Formula	Symmetry	Functional	Remark	Electron effective mass [electron masses]
Ga2Al3PSb3As	C2	TASK	doubtful	0.21